Simulation summary

r²SCAN gives hexagonal InAlO3 in No. 194 a temperature coefficient of the band gap at room temperature of -0.69 meV/K, a band gap ZPR of -516 meV, a ΔEg at room temperature relative to the static-lattice gap of -610 meV, a change in band gap from 0 to 300 K of -94 meV and a directionally averaged high-frequency permittivity of 3.60.